Simulation summary

| formula | symmetry | system | functional | result | measured |
|---|---|---|---|---|---|
| TiO2-II | Pbcn | -1.5% biaxial strain in the (010) plane | DFT-PBE | lowest zone-centre optic mode frequency (negative when imaginary) 145.0 cm⁻¹; ε∞ (isotropic average) 7.328; n_avg (long-wavelength limit, mean over directions) 2.707 | unstrained TiO2 (phase not stated): refractive index 2.9 (at 488 nm, 298 K); unstrained TiO2 (rutile, P42/mnm): electronic permittivity 7.33 (low temperature) |
| TaSiGe2 | P-4m2 | - | DFT-PBE | atomic volume 24 Å3/atom | - |
| Cd2SSe | P-4m2 | - | DFT-PBE | formation energy from the elements -0.6 eV atom⁻¹ | - |
| NiCuAl2 intermetallic | P4mm | - | revTPSS | calculated bandgap 0.0 eV | - |
| InAlN2 (indium aluminum nitride) | P3m1 | biaxially strained by +1.6% in the (0001) plane | DFT-PBEsol | perpendicular strain ε⊥ along the (0001) normal -0.945 % | - |
| 3C-SiC | F-43m | biaxially strained by +1% in the (001) plane | GW (G0W0@LDA) | calculated bandgap 2.1 eV | unstrained SiC (β, sphalerite, F-43m): band gap 2.3 eV (298 K) |
| ScGaP2O8 | P-4 | - | revPBE | calculated bandgap 4.9 eV | - |
| Mo2CrN3 (molybdenum chromium nitride) | Cmc2_1 | - | DFT-PBEsol | longest Mo bond length in the first coordination shell 2.180 Å | - |